DFT results

wurtzite AlN in P6₃mc, Mg atom occupying an Al lattice site, charge 0, spin 1/2, about C3v symmetry, nucleus: N with 4 Al at 1.89 to 1.90 Å, 2.9 Å from the atom with the most spin, mean of 3 alike / PBEsol on HSE06 geometries / a_iso(¹⁴N): 1.58 MHz / nitrogen-14 anisotropic hyperfine parameter (A∥ − a)/2: 2.90 MHz / ¹⁴N quadrupole coupling constant e²qQ/h: 0.33 MHz / spin-up minus spin-down electron count in the atom's Voronoi cell: 0.055 electrons
β-Si₃N₄, N interstitial, charge +2, spin 1/2, about Cs symmetry, nucleus: N with 1 N at 1.17 Å and 2 Si at 1.94 Å, part of the defect, 1.17 Å from the atom with the most spin / PBEsol on HSE06 geometries / a_iso(¹⁴N): -4.76 MHz / nitrogen-14 anisotropic hyperfine parameter (A∥ − a)/2: 8.62 MHz / ¹⁴N quadrupole coupling constant e²qQ/h: 2.58 MHz / spin-up minus spin-down electron count in the atom's Voronoi cell: 0.133 electrons
sinoite (Si₂N₂O), Cu atom occupying a Si lattice site, charge 0, spin 3/2, about C1 symmetry, nucleus: N with 2 Si at 1.75 to 1.77 Å and 1 Cu at 1.89 Å, 1.89 Å from the atom with the most spin / DD-PBE0 on HSE06 geometries / a_iso(¹⁴N): 23.8 MHz / nitrogen-14 anisotropic hyperfine parameter (A∥ − a)/2: 11.2 MHz / ¹⁴N quadrupole coupling constant e²qQ/h: 4.13 MHz / spin-up minus spin-down electron count in the atom's Voronoi cell: 0.928 electrons
hexagonal GaN, Ga-site vacancy neighboring F at an interstitial site, charge -1, spin 1/2, about C1 symmetry, nucleus: N with 4 Ga at 1.94 to 1.96 Å, 2.92 Å from the atom with the most spin / r²SCAN on HSE06 geometries (remark: in a test radical the isotropic part was over 25% off the all-electron value) / a_iso(¹⁴N): 6.06 MHz / nitrogen-14 anisotropic hyperfine parameter (A∥ − a)/2: 2.21 MHz